First-principles data

When the Cp2MoH2/purge/N2H4/purge sequence for thermal ALD of Mo on Mo(110) (doses: 10 Pa for 2 s then 100 Pa for 10 s, with 5 s purges) is calculated with a mean-field microkinetic model on r²SCAN+rVV10//rev-vdW-DF2 (worse than guessing on published processes) (remark: this model missed its lab check; the model has no sink for the precursor's carbon, so any that stays limits growth; saturation is unsure, as dense layers rebuild the surface; self-limited growth, with solid C favoured), the net Mo growth per cycle (400 °C) is 0.17 atoms/nm².